TiIrRhPt [No. 47] (+1.5% strain applied along the [100] axis) was studied in HSE (remark: without LO-TO splitting), where its maximum zone-center phonon frequency (no LO-TO splitting) equals 234 cm-1.

CsRb2P [Fm-3m] (on the lattice of CsRb2As) was studied in PET-OMat-S (machine-learned potential) (remark: without LO-TO splitting), where its maximum zone-center phonon frequency (no LO-TO splitting) equals 83 cm-1.

Rb2BaSrSb2 [P-4m2] was studied in GGA-PBEsol (remark: without LO-TO splitting), where its maximum zone-center phonon frequency (no LO-TO splitting) equals 109 cm-1.

barium orthogermanate (Ba2GeO4) [No. 70] was studied in GGA-PBEsol (remark: without LO-TO splitting), where its maximum zone-center phonon frequency (no LO-TO splitting) equals 706 cm-1.

Cu3Au-type TaIr3 (6 GPa) was studied in HSE (remark: without LO-TO splitting), where its maximum zone-center phonon frequency (no LO-TO splitting) equals 196 cm-1.

Ca4PbTe5 [No. 139] (+5.4% shear, axes [100] and [001]) was studied in r²SCAN (remark: without LO-TO splitting), where its maximum zone-center phonon frequency (no LO-TO splitting) equals 187 cm-1.

Within PET-MAD-S 1.6 (machine-learned potential), CuSn4 [No. 68] (-2% strain applied along the [010] axis) (remark: doubtful; without LO-TO splitting) is found to have a maximum zone-center phonon frequency (no LO-TO splitting) of 173 cm-1.

Within BEEF-vdW, MgYZnGa [No. 216] (remark: without LO-TO splitting) is found to have a maximum zone-center phonon frequency (no LO-TO splitting) of 207 cm-1.

BeMg3SeTeS2 [No. 8] (-0.8% strain applied along the [010] axis) was studied in GGA-PBEsol (remark: without LO-TO splitting), where its maximum zone-center phonon frequency (no LO-TO splitting) equals 498 cm-1.

Within GGA-PBEsol, CaNi2Sn2O7 [No. 139] (remark: not the ground state; without LO-TO splitting) is found to have a maximum zone-center phonon frequency (no LO-TO splitting) of 824 cm-1.

Within PET-MAD-S 1.6 (machine-learned potential), Ga5P2AsSb2 [No. 119] (remark: without LO-TO splitting) is found to have a maximum zone-center phonon frequency (no LO-TO splitting) of 348 cm-1.

Within GGA-PBEsol, Mg2YAu2 [No. 139] (remark: without LO-TO splitting) is found to have a maximum zone-center phonon frequency (no LO-TO splitting) of 334 cm-1.

Within HSEsol, BaInPdCd [R3m] (remark: without LO-TO splitting) is found to have a maximum zone-center phonon frequency (no LO-TO splitting) of 157 cm-1.

Within GGA-PBEsol, Na2GeN2 [I4/mmm] (+1.5% biaxial strain in the (100) plane) (remark: without LO-TO splitting) is found to have a maximum zone-center phonon frequency (no LO-TO splitting) of 942 cm-1.

Within PET-OMAD-S (machine-learned potential), SrZnInGe2 [No. 44] (remark: without LO-TO splitting) is found to have a maximum zone-center phonon frequency (no LO-TO splitting) of 215 cm-1.

Within HSEsol, Sr3AsIBr2 [No. 123] (remark: without LO-TO splitting) is found to have a maximum zone-center phonon frequency (no LO-TO splitting) of 163 cm-1.

InAl2B2N5 [Imm2] was studied in r²SCAN (remark: without LO-TO splitting), where its maximum zone-center phonon frequency (no LO-TO splitting) equals 947 cm-1.

Within HSE, Ba4AsSe2Cl [P2/m] (remark: without LO-TO splitting) is found to have a maximum zone-center phonon frequency (no LO-TO splitting) of 146 cm-1.

K2ScF5 [No. 123] was studied in r²SCAN (remark: without LO-TO splitting), where its maximum zone-center phonon frequency (no LO-TO splitting) equals 563 cm-1.

Within BEEF-vdW, Cd2Zn2S3Se [No. 35] (remark: without LO-TO splitting) is found to have a maximum zone-center phonon frequency (no LO-TO splitting) of 275 cm-1.

Pb2CdSnSe4 [No. 166] was studied in GGA-PBEsol (remark: without LO-TO splitting), where its maximum zone-center phonon frequency (no LO-TO splitting) equals 155 cm-1.

Within PET-OMat-S (machine-learned potential), Sc4Ga3N7 [R3m] (remark: without LO-TO splitting) is found to have a maximum zone-center phonon frequency (no LO-TO splitting) of 652 cm-1.

Within HSE, KLi2SbS4 [No. 121] (remark: without LO-TO splitting) is found to have a maximum zone-center phonon frequency (no LO-TO splitting) of 391 cm-1.

Within SevenNet-0 (machine-learned potential), ScZrF6 [No. 225] (remark: without LO-TO splitting) is found to have a maximum zone-center phonon frequency (no LO-TO splitting) of 457 cm-1.

SbO2At [No. 63] was studied in r²SCAN+D3(BJ) (remark: without LO-TO splitting), where its maximum zone-center phonon frequency (no LO-TO splitting) equals 717 cm-1.

KLaIn2Br6 [No. 146] was studied in GGA-PBEsol (remark: without LO-TO splitting), where its maximum zone-center phonon frequency (no LO-TO splitting) equals 155 cm-1.

Within GGA-PBEsol, GaBP2 [No. 160] ((0001)-plane biaxial strain: +2%) (remark: without LO-TO splitting) is found to have a maximum zone-center phonon frequency (no LO-TO splitting) of 720 cm-1.

NiPt5Fe2 [No. 139] was studied in EAM (force field) (remark: without LO-TO splitting), where its maximum zone-center phonon frequency (no LO-TO splitting) equals 221 cm-1.

Within r²SCAN, Au3NbSeTe3 [No. 160] (remark: without LO-TO splitting) is found to have a maximum zone-center phonon frequency (no LO-TO splitting) of 271 cm-1.

Within HSE, FeB-type TiSi [Pnma] (+0.5% biaxial strain in the (001) plane) (remark: without LO-TO splitting) is found to have a maximum zone-center phonon frequency (no LO-TO splitting) of 466 cm-1.

Sr2Ca2Sb2S [No. 139] was studied in GGA-PBEsol (remark: without LO-TO splitting), where its maximum zone-center phonon frequency (no LO-TO splitting) equals 416 cm-1.

Within GGA-PBEsol, Al4P2AsSb [No. 160] (remark: without LO-TO splitting) is found to have a maximum zone-center phonon frequency (no LO-TO splitting) of 429 cm-1.